Formula, Space group, Theory, Remark, Result
ZrO2 (zirconia), Pbca, r2SCAN, -, "4d orbital population per Zr atom (occupied states) 1.7; zirconium 4d band centre (filled states only, valence band top at zero) -2.93 eV; 2p orbital population per O atom (occupied states) 4.9; oxygen 2p band centre (filled states only, valence band top at zero) -1.92 eV"
Ga4LaSc, P6/mmm, r2SCAN, -, shear modulus μ 40.7 GPa; Young's modulus E 104 GPa; Poisson's ratio ν 0.27; crystal density 6.31 g/cc; B 73.0 GPa; AU 4.3
AlLa3S7V, P6_3, r2SCAN, -, largest on-site spin moment (sphere-integrated) 2.22 μB; average spin splitting within 1 eV below the valence band maximum 0.004 eV; average spin splitting in the lowest 1 eV of unoccupied states 0.005 eV; energy by which the best altermagnetic configuration is favored over the best non-altermagnetic one 0.0 meV per magnetic atom
AmAsO4 (americium arsenate), I4_1/a, r2SCAN, -, atomic volume 12.6 A^3/atom
Ag2CuGaSe4, I-4, r2SCAN, -, volume-normalised absorption cross-section of a small spherical particle in water over 400–700 nm 8.6 μm²/μm³; volume-normalised absorption cross-section of a small spherical particle in water over 700–1350 nm 31 μm²/μm³
Br4I2NpRb2, I4/mmm, r²SCAN+U, -, avg. Bader charge (Rb) 0.89 e; avg. Bader charge (Np) 2.08 e; avg. Bader charge (I) -0.62 e; avg. Bader charge (Br) -0.65 e
AgRuScY, P4mm, r2SCAN, "metallic, and in good metals electrons carry most of the heat", Wiedemann–Franz estimate of κe at room temperature 49 W/(m·K); K/G 2.40; vl 4.55 km/s; shear sound velocity 2.35 km/s; Debye velocity 2.64 km/s; θ_Debye 290 K; κ_min 0.70 W/(m·K)
Br6Fr2Ru, Fm-3m, r²SCAN+rVV10, -, NV (300 K) 9.8e+20 per cm³; ΔE to next VB (same spin) 0.56 eV; energy separation between the spin-up and spin-down valence-band maxima 0.52 eV
Al7Ru5Zr6, P6_3/mcm, r2SCAN, -, absorptive part of the interband relative permittivity at 0.5 eV 77; absorptive part of the interband relative permittivity at 0.75 eV 55; absorptive part of the interband relative permittivity at 1 eV 39; absorptive part of the interband relative permittivity at 1.25 eV 37; absorptive part of the interband relative permittivity at 1.5 eV 32; absorptive part of the interband relative permittivity at 2 eV 23
Cl8Cu2RuTl, P-1, r²SCAN+U+rVV10, -, "6s orbital population per Tl atom (occupied states) 1.9; thallium 6s band centre (filled states only, valence band top at zero) -3.83 eV; 6p orbital population per Tl atom (occupied states) 0.7; 3d orbital population per Cu atom (occupied states) 9.6; copper 3d band centre (filled states only, valence band top at zero) -2.75 eV; 4d orbital population per Ru atom (occupied states) 6.3"
Nd4B4O11F2, C2/c, r2SCAN, -, 46 component of the elastic stiffness tensor in Voigt notation -10.6 GPa
C9H9NO2, P-1, r²SCAN+rVV10 shifted to the HSE06 gap, -, "refractive index n at 22° from [100] (λ = 589 nm) 1.54; n (λ = 589 nm, E at 28° to c) 1.93; refractive index at 589 nm in a direction 27° from the b axis 1.99"
Br6H2Se, C2/c, HSE06, -, calculated minimum direct band gap 3.08 eV; calculated SOC-corrected band gap 2.91 eV
AuBa2Pd2, C2/m, r2SCAN, -, absorptive part of the interband relative permittivity at 0.5 eV 32; absorptive part of the interband relative permittivity at 0.75 eV 27; absorptive part of the interband relative permittivity at 1 eV 23; absorptive part of the interband relative permittivity at 1.25 eV 15; absorptive part of the interband relative permittivity at 1.5 eV 12; absorptive part of the interband relative permittivity at 2 eV 11
P2S6U, P4_2/m, r²SCAN+rVV10, -, "in-plane (ab) hole effective mass 10 mₑ; m*h,∥c 2.3 mₑ"
NaIn2PuBr6, R3, r²SCAN+rVV10, -, density of states effective mass for electrons 9.9 mₑ; effective density of states at the conduction band edge at room temperature 7.8e+20 per cm³; energy distance to the next-lowest conduction band with the same spin orientation 0.00 eV; separation between Ec↑ and Ec↓ 1.65 eV; hole DOS effective mass 18 mₑ; NV (300 K) 2e+21 per cm³